Relaxed structures from a DFT study of interstitial H in amorphous Sn-Zn oxide (Sn:Zn = 1:2)

They can include metastable forms and reference structures, such as a clean host or a free molecule. Learned potentials proposed many of the starting structures, and made any amorphous part.

A periodic cell (HO88Sn22Zn44, charge +1), relaxed in HSE06:
155
Lattice="12.3919 0 0 0 12.3919 0 0 0 12.3919" pbc="T T T"
Zn 3.937 9.137 0.102
O 2.273 2.561 0.194
O 3.384 5.611 0.226
Sn 8.433 10.452 0.154
O 9.553 12.278 0.18
O 4.534 0.659 0.437
O 2.005 8.815 0.412
Sn 1.621 6.731 0.469
O 7.111 8.948 0.529
Zn 2.617 0.676 0.717
Zn 7.948 1.05 0.658
O 0.381 5.022 0.652
O 6.869 11.705 0.663
O 12.028 7.489 0.991
O 12.146 10.427 1.13
O 5.199 3.467 1.331
Zn 3.166 3.905 1.269
Zn 5.464 5.487 1.35
Sn 11.038 5.812 1.497
O 7.507 5.949 1.492
Sn 10.794 9.031 1.618
O 0.027 2.467 1.83
Zn 5.538 0.092 2.011
Zn 10.537 2.641 2.043
O 4.228 9.144 2.002
Zn 10.042 12.289 2.023
O 9.831 4.422 2.1
Zn 7.574 7.869 2.062
O 8.873 1.541 2.228
O 9.312 10.359 2.179
O 2.071 6.868 2.401
O 9.575 7.483 2.371
O 1.916 0.39 2.529
Zn 0.414 11.594 2.509
Zn 2.412 8.757 2.68
Zn 8.216 4.997 2.996
Zn 1.429 2.22 3.187
O 3.107 3.333 3.163
O 5.104 5.293 3.241
Sn 5.279 3.236 3.338
O 4.536 11.538 3.449
O 6.061 1.311 3.481
O 11.246 12.186 3.478
O 11.504 5.953 3.596
O 11.405 8.901 3.578
O 6.418 8.04 3.655
Sn 5.149 9.656 3.703
O 1.47 10.182 3.731
O 7.258 3.576 3.762
Zn 1.118 6.004 3.767
Zn 2.637 11.768 3.982
Sn 8.239 1.841 4.155
Zn 9.787 10.871 4.229
O 10.171 2.624 4.26
Zn 4.846 6.799 4.289
Sn 10.166 7.442 4.338
O 8.515 12.304 4.605
Zn 10.516 4.448 4.671
O 8.971 5.838 4.747
O 3.812 8.511 4.705
Zn 11.326 1.139 4.935
Zn 4.882 0.444 5.014
O 0.762 1.938 5.063
Zn 3.275 4.281 5.112
O 1.234 7.547 5.092
O 9.027 8.973 5.135
Sn 0.268 9.341 5.125
O 4.702 2.892 5.272
O 1.483 4.872 5.256
O 6.213 10.264 5.254
Zn 7.129 8.614 5.537
O 3.026 0.007 5.764
O 11.224 10.616 5.761
O 3.875 6.113 5.923
Zn 7.349 11.693 6.026
O 8.034 2.33 6.129
Zn 0.444 3.526 6.143
O 11.207 7.895 6.086
Zn 7.789 5.496 6.247
O 11.372 4.814 6.429
Zn 0.135 6.358 6.391
Sn 2.786 7.794 6.389
O 5.924 0.539 6.645
Zn 1.8 1.26 6.623
O 1.577 9.504 6.746
O 10.97 1.054 6.847
Sn 6.082 2.572 6.832
O 6.851 7.249 6.824
O 6.284 4.528 6.938
Sn 9.936 9.418 6.985
Zn 2.601 11.083 7.19
O 8.467 10.78 7.331
Zn 5.096 6.082 7.444
Zn 9.508 2.096 7.492
Zn 11.659 11.829 7.478
O 1.527 2.846 7.811
O 1.257 7.087 7.876
O 4.014 7.959 7.925
O 4.432 2.287 8.027
O 1.138 12.252 8.029
O 8.568 5.554 8.11
Zn 10.447 5.19 8.185
O 4.16 10.864 8.24
O 11.323 10.082 8.309
Zn 4.699 0.339 8.466
O 9.292 8.313 8.47
O 7.217 2.501 8.595
O 10.554 3.315 8.703
Sn 7.632 7.28 8.723
Zn 0.514 8.885 8.712
Zn 12.333 2.713 9.007
Zn 7.571 10.578 9.014
Zn 7.184 4.395 9.063
O 3.135 5.181 9.09
O 5.924 5.963 9.236
Sn 3.054 3.043 9.305
O 6.509 8.954 9.318
Sn 4.541 9.243 9.322
Sn 1.181 5.785 9.486
O 11.603 6.05 9.472
O 6.256 12.144 9.695
O 3.011 1.078 9.835
O 9.463 1.216 9.84
O 1.881 10.19 9.928
Sn 7.553 1.194 9.997
Sn 1.336 12.39 10.074
Zn 10.457 10.061 10.172
O 1.147 3.896 10.281
H 2.755 10.33 10.377
Zn 9.859 3.226 10.523
O 0.149 1.541 10.589
O 12.056 8.731 10.555
O 8.654 10.748 10.556
O 4.434 3.629 10.696
Sn 4.391 5.705 10.727
O 8.093 7.183 10.687
O 11.921 11.4 10.684
O 8.186 4.129 10.766
O 1.749 6.923 10.915
Zn 10.86 7.254 10.929
O 4.473 7.794 10.866
O 4.343 10.333 11.034
Zn 10.783 0.584 11.209
Zn 6.422 8.02 11.404
Zn 5.425 11.829 11.588
O 6.909 1.834 11.7
Sn 0.69 10.023 11.788
O 6.007 5.912 11.932
Sn 8.079 5.65 11.965
O 1.798 11.749 11.952
Zn 5.072 2.425 12.084
O 10.816 2.769 12.105
O 10.052 5.984 12.142
O 9.957 9.131 12.207
Sn 0.392 3.049 12.263

A periodic cell (HO88Sn22Zn44, charge +1), relaxed in r2SCAN:
155
Lattice="12.3919 0 0 0 12.3919 0 0 0 12.3919" pbc="T T T"
O 2.278 2.503 0.102
O 9.641 12.365 0.145
Zn 4.022 9.068 0.184
Sn 8.474 10.58 0.156
O 2.104 8.668 0.335
O 3.486 5.576 0.44
Sn 1.693 6.654 0.496
O 7.149 9.088 0.535
Zn 8.005 1.196 0.581
O 0.359 5.042 0.561
O 4.367 0.061 0.722
Zn 2.464 0.697 0.674
O 6.967 11.846 0.745
O 12.016 7.482 0.888
H 4.06 11.541 0.856
O 12.28 10.359 1.042
Zn 3.303 3.703 1.171
O 5.292 3.286 1.299
Zn 5.357 5.508 1.377
Sn 10.99 5.827 1.422
O 7.362 6.089 1.455
Sn 10.838 9.057 1.517
O 0.049 2.52 1.794
Zn 10.564 2.719 2.011
O 9.718 4.459 1.974
Zn 7.54 7.969 2.04
Zn 10.115 12.384 1.995
O 4.172 9.247 2.078
O 9.394 10.413 2.112
Zn 5.757 0.039 2.169
O 8.903 1.603 2.166
O 9.558 7.534 2.282
O 1.857 0.377 2.496
O 2.003 6.869 2.452
Zn 0.413 11.507 2.484
Zn 8.145 5.093 2.925
Zn 2.449 8.679 2.864
O 3.163 3.219 3.111
Zn 1.41 2.22 3.176
Sn 5.323 3.209 3.326
O 5.078 5.264 3.277
O 6.179 1.312 3.541
O 11.447 5.947 3.542
O 11.401 8.923 3.535
O 4.566 11.589 3.55
O 11.274 12.178 3.463
O 7.289 3.632 3.73
O 6.4 8.041 3.656
Zn 1.061 5.963 3.786
Sn 5.137 9.678 3.786
O 1.479 10.185 3.754
Zn 2.635 11.801 3.942
Sn 8.263 1.87 4.111
O 10.211 2.649 4.194
Zn 9.806 10.874 4.189
Sn 10.125 7.476 4.279
Zn 4.917 6.762 4.388
O 8.554 12.318 4.558
Zn 10.464 4.471 4.661
O 8.922 5.866 4.71
O 3.785 8.483 4.732
Zn 11.307 1.128 4.93
O 0.727 1.929 5.027
Zn 3.27 4.211 5.048
Zn 4.825 0.531 5.069
O 1.195 7.521 5.103
O 8.994 9.027 5.083
Sn 0.238 9.344 5.128
O 1.482 4.783 5.194
O 4.732 2.846 5.272
O 6.245 10.252 5.317
Zn 7.131 8.584 5.545
O 2.984 0.031 5.736
O 11.194 10.631 5.774
O 3.853 6.068 5.936
Zn 7.377 11.719 5.984
O 8.079 2.376 6.076
Zn 0.399 3.514 6.133
O 11.132 7.902 6.075
Zn 7.748 5.507 6.241
O 11.334 4.822 6.41
Zn 0.043 6.389 6.389
Sn 2.763 7.762 6.44
O 5.95 0.517 6.633
Zn 1.715 1.218 6.592
O 6.761 7.194 6.745
O 1.537 9.505 6.745
O 10.962 1.082 6.852
Sn 6.155 2.522 6.856
O 6.304 4.48 7.022
Sn 9.868 9.432 6.992
Zn 2.6 11.074 7.121
O 8.489 10.903 7.351
Zn 9.476 2.124 7.498
Zn 11.586 11.822 7.494
Zn 4.842 5.795 7.567
O 1.474 2.776 7.774
O 1.199 7.071 7.83
O 4.506 2.306 8.05
O 1.096 12.188 7.986
O 8.524 5.598 8.143
O 3.864 7.958 8.069
Zn 10.399 5.201 8.18
O 4.122 10.921 8.205
O 11.254 10.057 8.347
Zn 4.677 0.359 8.47
O 9.038 8.421 8.477
O 7.411 2.362 8.588
O 10.541 3.336 8.692
Sn 7.393 7.286 8.695
Zn 0.609 8.998 8.69
O 3.124 5.097 8.831
Zn 7.452 10.444 8.919
Zn 12.287 2.62 8.986
Zn 7.219 4.324 9.035
O 5.835 5.896 9.241
O 6.261 8.973 9.24
Sn 3.031 3.004 9.255
Sn 1.203 5.727 9.374
O 11.622 5.976 9.472
Sn 4.141 9.377 9.47
O 6.203 12.093 9.598
O 3.057 1.024 9.769
O 2.041 9.942 9.816
Sn 7.753 0.859 9.896
O 9.643 1.208 9.851
Sn 1.439 12.263 10.006
O 1.148 3.842 10.219
Zn 10.457 10.051 10.199
Zn 9.815 3.211 10.507
O 12.193 8.576 10.526
O 8.52 10.992 10.501
O 0.223 1.451 10.573
O 12.03 11.284 10.642
O 4.272 3.697 10.704
Sn 4.261 5.762 10.742
O 7.827 7.278 10.695
O 8.12 4.087 10.819
O 2.115 6.558 10.89
Zn 10.966 7.188 10.907
O 4.522 7.768 11.024
Zn 10.934 0.521 11.188
O 4.761 10.252 11.232
Zn 6.386 8.545 11.254
O 6.838 1.605 11.533
Zn 5.59 11.978 11.561
Sn 0.873 9.898 11.682
Zn 5.838 3.239 11.776
O 5.954 5.303 11.885
Sn 7.969 5.739 11.918
O 1.952 11.642 11.88
O 10.829 2.828 12.069
O 9.96 6.066 12.071
O 9.981 9.274 12.057
Sn 0.405 3.06 12.189

A periodic cell (HO88Sn22Zn44, charge +1), relaxed in HSE06:
155
Lattice="12.3919 0 0 0 12.3919 0 0 0 12.3919" pbc="T T T"
O 2.259 2.507 0.122
O 9.65 12.329 0.147
Zn 4.009 9.049 0.181
Sn 8.508 10.532 0.152
O 2.094 8.653 0.301
O 3.485 5.588 0.446
Sn 1.689 6.654 0.499
O 7.159 9.075 0.532
Zn 8.042 1.152 0.571
O 0.363 5.04 0.571
O 4.377 0.042 0.716
Zn 2.475 0.689 0.666
O 6.994 11.822 0.731
O 12.029 7.461 0.911
H 4.063 11.531 0.859
O 12.3 10.337 1.035
Zn 3.271 3.722 1.197
O 5.259 3.311 1.327
Zn 5.352 5.508 1.39
Sn 10.992 5.826 1.424
O 7.364 6.079 1.445
Sn 10.864 9.043 1.537
O 0.04 2.515 1.79
Zn 10.559 2.719 2.018
O 9.743 4.465 2.004
Zn 7.555 7.962 2.039
Zn 10.09 12.352 2.012
O 4.172 9.248 2.08
O 9.408 10.393 2.118
Zn 5.768 0.029 2.162
O 8.914 1.588 2.176
O 9.57 7.529 2.298
O 2.01 6.869 2.443
O 1.863 0.364 2.489
Zn 0.419 11.489 2.482
Zn 8.153 5.09 2.924
Zn 2.463 8.669 2.888
O 3.157 3.225 3.125
Zn 1.409 2.203 3.167
Sn 5.325 3.207 3.333
O 5.072 5.255 3.301
O 6.177 1.315 3.53
O 11.447 5.951 3.541
O 11.416 8.907 3.539
O 4.573 11.578 3.542
O 11.281 12.164 3.459
O 7.291 3.616 3.711
O 6.394 8.054 3.653
Zn 1.046 5.983 3.777
Sn 5.131 9.674 3.783
O 1.476 10.178 3.764
Zn 2.641 11.789 3.939
Sn 8.26 1.869 4.112
O 10.192 2.648 4.219
Zn 9.811 10.872 4.204
Sn 10.137 7.47 4.278
Zn 4.936 6.771 4.401
O 8.559 12.33 4.564
Zn 10.463 4.479 4.663
O 8.927 5.876 4.708
O 3.787 8.5 4.737
Zn 11.318 1.128 4.911
O 0.733 1.933 5.026
Zn 3.273 4.252 5
Zn 4.835 0.506 5.077
O 1.208 7.534 5.102
O 9.016 9.011 5.086
Sn 0.243 9.335 5.129
O 1.48 4.811 5.192
O 4.728 2.846 5.259
O 6.246 10.274 5.284
Zn 7.144 8.62 5.539
O 2.986 0.018 5.737
O 11.203 10.603 5.773
O 3.842 6.098 5.932
Zn 7.384 11.727 5.996
O 8.057 2.371 6.081
Zn 0.43 3.523 6.129
O 11.144 7.889 6.059
Zn 7.739 5.545 6.243
O 11.34 4.815 6.413
Zn 0.061 6.379 6.382
Sn 2.76 7.774 6.437
O 5.96 0.549 6.643
Zn 1.712 1.21 6.59
O 6.768 7.233 6.746
O 1.547 9.503 6.732
O 10.976 1.046 6.836
Sn 6.12 2.562 6.832
O 6.269 4.513 6.962
Sn 9.88 9.406 6.989
Zn 2.608 11.069 7.137
O 8.484 10.847 7.332
Zn 9.523 2.144 7.411
Zn 11.602 11.79 7.487
Zn 4.829 5.811 7.563
O 1.468 2.775 7.773
O 1.206 7.059 7.835
O 4.484 2.313 8.042
O 1.102 12.181 8.001
O 8.513 5.616 8.132
O 3.858 7.989 8.053
Zn 10.391 5.194 8.177
O 4.122 10.939 8.243
O 11.264 10.026 8.331
Zn 4.684 0.371 8.478
O 9.073 8.372 8.451
O 7.306 2.479 8.581
O 10.528 3.314 8.676
Sn 7.395 7.315 8.684
Zn 0.618 8.987 8.697
O 3.108 5.095 8.828
Zn 12.289 2.629 8.997
Zn 7.193 4.4 9.042
Zn 7.492 10.481 8.956
Sn 3.017 3.016 9.244
O 5.822 5.924 9.233
O 6.272 8.993 9.229
Sn 1.206 5.723 9.379
O 11.632 5.954 9.476
Sn 4.144 9.374 9.47
O 6.255 12.133 9.634
O 3.023 1.052 9.767
O 2.053 9.914 9.822
Sn 7.645 1.069 9.896
O 9.544 1.216 9.887
Sn 1.419 12.283 10.011
O 1.146 3.836 10.213
Zn 10.454 10.001 10.196
Zn 9.828 3.236 10.505
O 12.187 8.573 10.534
O 8.59 10.819 10.527
O 0.186 1.442 10.576
O 12.036 11.27 10.619
O 4.248 3.72 10.692
Sn 4.256 5.769 10.747
O 7.816 7.266 10.68
O 8.136 4.118 10.807
O 2.115 6.522 10.901
Zn 10.969 7.169 10.915
O 4.517 7.762 11.005
Zn 10.894 0.481 11.149
Zn 6.394 8.554 11.238
O 4.771 10.227 11.228
O 6.819 1.669 11.593
Zn 5.624 11.924 11.582
Sn 0.873 9.895 11.666
Zn 5.771 3.263 11.818
O 5.948 5.31 11.881
Sn 7.962 5.747 11.912
O 1.94 11.643 11.858
O 10.838 2.874 12.064
O 9.947 6.066 12.093
O 10.011 9.214 12.113
Sn 0.398 3.064 12.201

A periodic cell (HO88Sn22Zn44, charge +1), relaxed in r2SCAN:
155
Lattice="12.3919 0 0 0 12.3919 0 0 0 12.3919" pbc="T T T"
Zn 3.966 9.159 0.191
Sn 8.391 10.527 0.174
O 9.626 12.298 0.158
O 3.362 5.548 0.258
Zn 2.721 0.78 0.404
O 4.645 0.78 0.407
Sn 1.634 6.69 0.543
O 2.058 8.775 0.491
O 7.082 9 0.546
Zn 8.041 1.147 0.652
O 0.355 5.006 0.702
O 6.917 11.806 0.742
O 12.025 7.5 1.02
O 12.208 10.382 1.027
Zn 3.335 3.755 1.107
O 5.436 3.533 1.248
Zn 5.44 5.546 1.422
Sn 11.002 5.836 1.493
Sn 10.793 9.058 1.546
O 7.47 5.986 1.562
H 2.614 11.438 1.825
O 0.165 2.427 1.876
Zn 5.551 0.115 2.025
Zn 10.119 12.33 1.992
Zn 10.661 2.65 2.127
O 9.834 4.394 2.068
Zn 7.509 7.908 2.068
O 4.151 9.279 2.089
O 8.957 1.572 2.23
O 9.353 10.407 2.174
O 2.15 12.228 2.152
O 9.535 7.531 2.338
O 2.071 6.877 2.481
Zn 0.36 11.479 2.496
Zn 2.371 8.751 2.744
O 3.316 2.832 2.829
Zn 8.253 4.996 2.993
Sn 5.328 3.168 3.258
O 4.883 5.225 3.292
Zn 1.438 2.684 3.357
O 6.191 1.292 3.466
O 4.518 11.626 3.515
O 11.304 12.218 3.464
O 11.454 5.983 3.62
O 11.376 8.935 3.57
O 6.338 8.03 3.667
O 7.264 3.621 3.777
Zn 1.056 6.015 3.823
Sn 5.104 9.709 3.784
O 1.442 10.193 3.788
Sn 8.262 1.858 4.145
Zn 2.586 11.806 4.057
Zn 9.775 10.883 4.195
O 10.227 2.655 4.263
Zn 4.77 6.804 4.29
Sn 10.097 7.488 4.321
O 1.623 4.387 4.639
O 8.559 12.321 4.642
Zn 10.534 4.474 4.718
O 3.75 8.496 4.746
O 8.962 5.839 4.78
Zn 4.841 0.581 5.016
Zn 11.329 1.137 4.976
O 0.768 1.874 5.068
Zn 3.463 4.306 5.148
O 8.942 9.015 5.127
O 4.741 2.827 5.233
O 1.133 7.445 5.206
Sn 0.199 9.342 5.158
O 6.203 10.255 5.323
Zn 7.069 8.569 5.562
O 3 0.055 5.774
O 11.156 10.664 5.765
O 3.783 6.069 5.983
Zn 7.327 11.72 6.019
O 8.07 2.385 6.106
Zn 0.569 3.583 6.097
O 11.101 7.973 6.115
Zn 7.737 5.47 6.25
O 11.496 4.829 6.434
Sn 2.727 7.798 6.458
O 5.907 0.54 6.632
Zn 12.294 6.537 6.641
Zn 1.76 1.267 6.666
O 1.522 9.531 6.73
O 6.75 7.194 6.808
O 10.961 1.112 6.886
Sn 6.144 2.543 6.877
O 6.244 4.507 6.985
Sn 9.828 9.506 7.012
Zn 2.597 11.081 7.158
O 8.384 10.883 7.414
Zn 5.023 6.076 7.507
Zn 11.587 11.87 7.524
Zn 9.459 2.11 7.565
O 1.526 2.886 7.802
O 1.225 7.125 7.934
O 4.46 2.333 8.039
O 3.954 7.985 7.978
O 1.117 12.231 8.001
O 8.513 5.553 8.119
Zn 10.372 5.166 8.201
O 11.236 10.135 8.343
O 4.099 10.927 8.266
Zn 4.669 0.379 8.492
O 9.131 8.378 8.465
O 7.392 2.353 8.61
O 10.534 3.343 8.75
Sn 7.499 7.278 8.744
Zn 0.526 9.001 8.761
Zn 12.303 2.685 8.998
Zn 7.349 10.433 8.998
Zn 7.198 4.292 9.101
O 3.096 5.195 9.131
Sn 3.069 3.066 9.332
O 5.903 5.895 9.267
O 6.269 8.891 9.33
O 11.536 6.103 9.399
Sn 1.122 5.807 9.527
Sn 4.108 9.335 9.489
O 6.18 12.116 9.642
O 3.048 1.084 9.817
O 9.667 1.188 9.817
O 1.99 9.885 9.822
Sn 7.777 0.831 9.927
Sn 1.413 12.309 10.019
Zn 10.428 10.132 10.233
O 1.064 3.912 10.283
O 11.972 8.716 10.549
O 8.509 10.976 10.513
O 0.228 1.498 10.565
Zn 9.791 3.191 10.579
O 4.492 3.649 10.709
O 8.033 7.286 10.701
O 12.031 11.348 10.669
O 8.165 4.188 10.818
Sn 4.389 5.733 10.76
Zn 10.776 7.258 10.86
O 4.301 7.782 10.921
O 1.612 6.936 10.994
Zn 10.924 0.573 11.235
O 4.705 10.244 11.227
Zn 6.307 8.261 11.327
O 7.105 1.728 11.546
Zn 5.505 11.91 11.589
Sn 0.844 9.903 11.681
O 1.993 11.643 11.841
Zn 5.379 2.488 11.99
Sn 8.004 5.755 11.98
O 5.958 6.03 12.002
O 10.834 2.721 12.134
O 10.004 6.051 12.142
O 9.894 9.233 12.128
Sn 0.398 3.066 12.247
O 2.296 2.581 12.384

A periodic cell (HO88Sn22Zn44, charge +1), relaxed in HSE06:
155
Lattice="12.3919 0 0 0 12.3919 0 0 0 12.3919" pbc="T T T"
O 2.274 2.572 0.044
O 3.334 5.546 0.227
Zn 3.948 9.138 0.191
Sn 8.406 10.537 0.174
O 9.632 12.296 0.169
Zn 2.723 0.764 0.405
O 4.645 0.755 0.4
Sn 1.626 6.68 0.535
O 2.049 8.757 0.466
O 7.091 9.026 0.541
Zn 8.054 1.142 0.647
O 0.335 5.016 0.707
O 6.934 11.812 0.739
O 12.01 7.499 1.008
O 12.227 10.364 1.014
Zn 3.326 3.767 1.126
O 5.407 3.509 1.267
Zn 5.483 5.512 1.431
Sn 10.989 5.853 1.494
O 7.49 6.007 1.536
Sn 10.799 9.066 1.545
H 2.624 11.437 1.847
O 0.151 2.452 1.89
Zn 5.555 0.109 2.028
Zn 10.089 12.328 2.019
Zn 10.648 2.671 2.135
O 9.84 4.418 2.081
Zn 7.517 7.928 2.055
O 4.137 9.305 2.095
O 8.957 1.578 2.236
O 9.365 10.405 2.182
O 2.148 12.22 2.16
O 9.543 7.544 2.34
O 2.055 6.874 2.463
Zn 0.359 11.456 2.494
Zn 2.37 8.742 2.739
O 3.311 2.891 2.881
Zn 8.247 5.011 2.985
Sn 5.334 3.162 3.269
O 4.909 5.221 3.304
Zn 1.421 2.699 3.372
O 6.184 1.296 3.464
O 4.52 11.62 3.527
O 11.312 12.216 3.462
O 11.445 6 3.611
O 11.384 8.928 3.567
O 7.27 3.611 3.748
O 6.325 8.047 3.653
Zn 1.041 6.026 3.816
Sn 5.09 9.706 3.79
O 1.433 10.181 3.795
Sn 8.26 1.862 4.142
Zn 2.589 11.773 4.07
Zn 9.786 10.887 4.206
O 10.209 2.665 4.272
Zn 4.789 6.81 4.296
Sn 10.101 7.494 4.312
O 1.606 4.405 4.644
O 8.553 12.329 4.619
Zn 10.526 4.49 4.716
O 3.746 8.501 4.746
O 8.96 5.859 4.771
Zn 4.829 0.584 5.028
Zn 11.323 1.147 4.972
O 0.759 1.887 5.088
Zn 3.464 4.32 5.079
O 8.952 9.004 5.128
O 4.757 2.833 5.237
O 1.135 7.452 5.205
Sn 0.197 9.329 5.158
O 6.2 10.255 5.306
Zn 7.074 8.578 5.552
O 2.985 0.046 5.785
O 11.162 10.639 5.766
O 3.782 6.077 5.967
Zn 7.33 11.722 6.007
O 8.052 2.373 6.096
Zn 0.58 3.597 6.111
O 11.099 7.968 6.104
Zn 7.743 5.492 6.259
O 11.494 4.835 6.429
Sn 2.726 7.794 6.448
O 5.908 0.547 6.634
Zn 12.295 6.542 6.642
Zn 1.741 1.26 6.676
O 1.522 9.52 6.719
O 6.743 7.198 6.801
O 10.937 1.072 6.876
Sn 6.141 2.545 6.873
O 6.26 4.499 6.989
Sn 9.828 9.497 7.004
Zn 2.586 11.075 7.179
O 8.398 10.879 7.39
Zn 5.027 6.073 7.49
Zn 11.584 11.847 7.53
Zn 9.463 2.094 7.555
O 1.532 2.893 7.813
O 1.247 7.098 7.924
O 3.945 7.996 7.959
O 1.109 12.226 8.027
O 4.472 2.332 8.053
O 8.519 5.583 8.119
Zn 10.372 5.15 8.197
O 11.228 10.106 8.336
O 4.076 10.93 8.304
O 9.085 8.396 8.438
Zn 4.685 0.373 8.49
O 7.391 2.358 8.6
O 10.536 3.328 8.746
Sn 7.476 7.288 8.736
Zn 0.536 8.994 8.763
Zn 12.315 2.711 9.034
Zn 7.386 10.433 8.996
Zn 7.213 4.308 9.084
O 3.114 5.19 9.141
Sn 3.076 3.065 9.328
O 5.9 5.897 9.256
O 6.255 8.909 9.287
O 11.585 6.057 9.375
Sn 1.165 5.784 9.512
Sn 4.101 9.317 9.483
O 6.194 12.13 9.662
O 3.021 1.103 9.815
O 9.638 1.191 9.837
O 2.01 9.821 9.836
Sn 7.752 0.875 9.937
Sn 1.394 12.345 10.031
Zn 10.422 10.098 10.241
O 1.101 3.905 10.292
O 8.515 10.964 10.526
O 0.213 1.505 10.593
Zn 9.794 3.199 10.582
O 11.968 8.736 10.555
O 4.472 3.638 10.714
O 7.958 7.312 10.695
O 12.049 11.346 10.653
O 8.187 4.229 10.801
Sn 4.415 5.713 10.762
Zn 10.952 7.172 10.897
O 4.3 7.751 10.902
O 1.5 6.92 11.003
Zn 10.911 0.559 11.228
O 4.749 10.187 11.228
Zn 6.297 8.339 11.298
O 7.116 1.767 11.556
Zn 5.513 11.874 11.599
Sn 0.855 9.902 11.664
O 2.006 11.632 11.809
Zn 5.369 2.477 11.998
Sn 8.002 5.789 11.953
O 5.958 5.955 12.006
O 10.846 2.754 12.135
O 9.998 6.071 12.142
O 9.897 9.254 12.153
Sn 0.395 3.078 12.276

A periodic cell (HO88Sn22Zn44, charge -1), relaxed in r2SCAN:
155
Lattice="12.3919 0 0 0 12.3919 0 0 0 12.3919" pbc="T T T"
O 9.665 12.313 0.05
O 2.366 2.451 0.182
Zn 3.926 9.295 0.235
Sn 8.484 10.466 0.22
O 2.065 8.694 0.296
O 4.603 0.706 0.485
O 3.459 5.612 0.487
Zn 8.049 1.137 0.602
Sn 1.713 6.703 0.564
O 7.111 9.008 0.629
Zn 2.706 0.552 0.67
O 0.721 4.884 0.725
Sn 11.127 5.425 0.773
O 7.005 11.791 0.781
O 12.026 7.242 0.956
O 12.249 10.214 1.045
Zn 3.161 3.838 1.297
O 5.253 3.481 1.354
Zn 5.343 5.548 1.474
O 12.366 2.281 1.632
O 7.415 5.989 1.583
Sn 10.833 8.858 1.561
Zn 10.26 12.332 1.857
Zn 5.621 0.112 2.034
O 10.025 4.525 2.103
Zn 7.527 7.908 2.148
O 4.144 9.171 2.114
O 9.471 10.405 2.127
O 8.996 1.542 2.195
Zn 10.644 2.698 2.291
O 1.901 0.292 2.433
O 9.463 7.566 2.434
Zn 0.46 11.403 2.416
O 2.051 6.885 2.52
Zn 8.368 5.067 2.967
Zn 1.425 2.122 3.053
O 3.115 3.203 3.142
Zn 2.484 8.641 3.08
Sn 5.381 3.212 3.339
O 4.99 5.255 3.407
O 11.336 12.164 3.403
O 6.215 1.289 3.513
O 4.53 11.631 3.461
O 11.434 8.867 3.564
O 7.37 3.602 3.672
Sn 5.144 9.726 3.746
Zn 0.992 6 3.772
O 6.387 8.072 3.753
O 1.471 10.208 3.809
Zn 2.617 11.822 3.979
Sn 8.277 1.824 4.131
O 11.485 5.95 4.095
Zn 9.834 10.849 4.141
O 10.228 2.638 4.277
Sn 10.134 7.428 4.345
Zn 5.015 6.812 4.494
O 8.664 12.322 4.698
O 8.9 5.82 4.816
O 3.804 8.591 4.792
Zn 11.39 1.068 4.88
O 0.802 1.913 4.937
Zn 3.311 4.332 4.919
Zn 10.465 4.445 4.871
Zn 4.896 0.482 5.057
O 1.244 7.59 5.098
O 9.031 8.985 5.138
O 4.757 2.833 5.25
O 1.509 4.847 5.226
Sn 0.212 9.36 5.169
O 6.238 10.415 5.227
Zn 7.143 8.805 5.664
O 3.024 0.018 5.764
O 11.163 10.653 5.774
O 3.864 6.144 5.958
O 8.086 2.342 6.125
Zn 0.485 3.481 6.083
Zn 7.43 11.759 6.075
O 11.188 7.933 6.165
Zn 7.7 5.588 6.31
Zn 0.038 6.314 6.306
Sn 2.744 7.806 6.457
Zn 1.737 1.221 6.582
O 11.398 4.683 6.613
O 5.98 0.561 6.666
O 11.165 1.154 6.801
O 6.858 7.349 6.813
O 1.517 9.55 6.794
Sn 6.138 2.601 6.857
O 6.196 4.576 6.945
Sn 9.897 9.349 7.051
Zn 2.604 11.101 7.191
O 8.259 10.509 7.316
Zn 9.522 1.891 7.506
Zn 11.58 11.847 7.495
Zn 4.766 5.85 7.64
O 1.463 2.764 7.772
O 1.169 7.058 7.822
O 4.46 2.301 8.037
O 1.102 12.225 8.037
O 3.861 8.027 8.055
Zn 10.314 5.054 8.223
O 8.47 5.618 8.202
O 11.247 10.12 8.337
O 4.122 10.995 8.296
Zn 4.771 0.394 8.503
O 7.241 2.6 8.645
O 9.332 8.231 8.664
Zn 0.587 9.013 8.675
O 10.408 3.182 8.839
Sn 7.428 7.4 8.756
Zn 12.247 2.664 8.939
O 3.113 5.133 8.859
O 9.428 0.521 9.074
Zn 7.395 10.637 9.056
Zn 7.084 4.462 9.155
Sn 3.03 3.053 9.257
O 5.796 5.993 9.283
O 6.255 9.053 9.274
Sn 1.147 5.752 9.389
O 11.555 5.902 9.483
Sn 4.12 9.402 9.511
O 6.342 12.259 9.652
O 2.005 9.937 9.826
O 2.972 1.113 9.871
Sn 7.791 1.235 9.956
Sn 1.371 12.32 10.059
O 1.178 3.81 10.183
Zn 10.384 9.988 10.184
Zn 10.529 7.341 10.45
O 12.093 8.556 10.462
O 0.003 1.483 10.634
Zn 9.74 3.463 10.646
O 8.562 10.678 10.592
O 11.987 11.283 10.596
O 4.307 3.727 10.735
O 7.821 7.42 10.726
Zn 10.628 0.362 10.768
Sn 4.227 5.824 10.821
O 8.029 4.279 10.881
O 2.058 6.524 10.929
O 4.368 7.885 10.963
H 9.235 1.901 11.103
Zn 6.269 8.542 11.334
O 4.768 10.337 11.265
O 6.83 1.694 11.636
Sn 0.789 9.863 11.641
Zn 5.644 12.02 11.594
O 11.086 3.757 11.946
O 9.824 6.256 11.938
O 1.873 11.633 11.897
O 5.839 5.913 12.026
Sn 7.831 5.885 11.985
Zn 5.083 2.505 12.058
Sn 0.521 2.959 12.128
O 9.992 9.142 12.149
